Simulation summary

| Crystal | System | Method | Remark | Result |
|---|---|---|---|---|
| model native oxide of Mo: a-MoO₃, 4.1 OH nm⁻² | reaction Ru(tmm)(CO)3 → Ru(tmm)(CO)2* + CO (Ru(tmm)(CO)3 = tricarbonyl(trimethylenemethane)ruthenium) at a full inhibitor layer of aniline (bound by aniline + OH* → C6H6N* + H2O; 2.7 per nm²), supercell area of 1.46 nm² | HSE06-D3(BJ)//r2SCAN+rVV10 | not checked against measurements; from a constrained structure, not a true saddle; one patch of a glass that a learned potential made | ΔETS (vs. separated reactants) 0.99 eV; Ea from the adsorbed state 1.86 eV; change in transition-state energy due to the inhibitor (inhibited − uninhibited, most favorable site on each) -0.04 eV |
| clean (0001) surface of ruthenium | reaction [C6H15O3Si]* + HfCp2Me2 → Me* + [C6H15O3Si]Hf(C5H5)2Me* (HfCp2Me2 = bis(cyclopentadienyl)dimethylhafnium) at a full inhibitor layer of trimethoxy(propyl)silane (bound by Si(nPr)(OMe)3 → SiC6H15O3* + ½ H2; 1.9 per nm²), supercell area of 1.57 nm² | optB88-vdW//r2SCAN+rVV10 | not checked against measurements; an unconfirmed saddle | ΔETS (vs. separated reactants) 0.60 eV; Ea from the adsorbed state 1.45 eV |
| pristine Si–Co–Si trilayer-terminated CoSi₂(111) | reaction [C6H5N]H* + MoO2Cl2 → [C6H5N]MoOCl2(OH)* at a full inhibitor layer of aniline (bound by aniline → C6H6N* + H*; 3.6 per nm²), supercell area of 1.10 nm² | r2SCAN+rVV10 | not checked against measurements; an unconfirmed saddle | ΔETS (vs. separated reactants) 0.46 eV; Ea from the adsorbed state 1.07 eV |
| bare W(110) | reaction Hf(NMe2)4 → C8H23HfN4* + H* (by C-H scission; Hf(NMe2)4 = tetrakis(dimethylamido)hafnium) at a full inhibitor layer of phenol (bound by phenol → C6H5O* + ½ H2; 2.7 per nm²), less one molecule per cell,, 1.48 nm² cell | optB88-vdW//r2SCAN+rVV10 | not checked against measurements; an unconfirmed saddle | ΔETS (vs. separated reactants) -0.43 eV; change in transition-state energy due to the inhibitor (inhibited − uninhibited, most favorable site on each) 2.50 eV |
| clean (111) surface of copper | reaction [C4H10Si]H* + Ru(EtCp)2 → [C4H10Si]Ru(EtCp)* + EtCpH (Ru(EtCp)2 = bis(ethylcyclopentadienyl)ruthenium) at a full inhibitor layer of butylsilane (bound by SiH3(nBu) → SiC4H11* + ½ H2; 6.1 per nm²), less one molecule per cell,, supercell area of 1.48 nm² | optB88-vdW//r2SCAN+rVV10 | not checked against measurements; from a constrained structure, not a true saddle; its electronic state is in doubt | ΔETS (vs. separated reactants) 5.10 eV; Ea from the adsorbed state 6.23 eV |
| clean (111) surface of rhodium | reaction Hf(NMe2)4 → Hf(NMe2)3* + NMe2* (Hf(NMe2)4 = tetrakis(dimethylamido)hafnium) at a full inhibitor layer of aniline (bound by aniline → C6H6N* + ½ H2; 3.0 per nm²), supercell area of 0.99 nm² | rev-vdW-DF2//r2SCAN+rVV10 | not checked against measurements; an unconfirmed saddle; its electronic state is in doubt; r2SCAN+rVV10's magnetism here may be an artefact; the inhibitors move aside, over an unknown barrier | ΔETS (vs. separated reactants) 0.72 eV; Ea from the adsorbed state 1.67 eV; change in transition-state energy due to the inhibitor (inhibited − uninhibited, most favorable site on each) 3.22 eV |
| fluorine-functionalized amorphous HfO₂ at a coverage of 6.7 F/nm² | reaction [C2H6N]* + MoO2Cl2 → Cl* + [C2H6N]MoO2Cl at a full inhibitor layer of (dimethylamino)trimethylsilane (bound by SiMe3(NMe2) + F* → C2H6N* + SiC3H9F; 2.5 per nm²), less one molecule per cell,, supercell area of 1.19 nm² | rev-vdW-DF2//r2SCAN+rVV10 | not checked against measurements; one patch of a glass that a learned potential made; the slab has a lower form | ΔETS (vs. separated reactants) 1.03 eV; Ea from the adsorbed state 2.11 eV |
| pristine TiN(100) | reaction RuCpEt(CO)2 → Ru(C5H5)(CO)2* + Et* (RuCpEt(CO)2 = dicarbonyl(cyclopentadienyl)(ethyl)ruthenium) at a full inhibitor layer of bis(dimethylamino)dimethylsilane (bound by SiMe2(NMe2)2 → SiC4H12N* + C2H6N*; 1.1 per nm²), supercell area of 1.78 nm² | optB88-vdW//r2SCAN+rVV10 | not checked against measurements; its electronic state is in doubt; other bonds change too; the inhibitors move aside, over an unknown barrier | ΔETS (vs. separated reactants) 0.59 eV; Ea from the adsorbed state 1.54 eV; change in transition-state energy due to the inhibitor (inhibited − uninhibited, most favorable site on each) 0.88 eV; reaction energy to the adsorbed products, relative to the separated reactants -0.48 eV |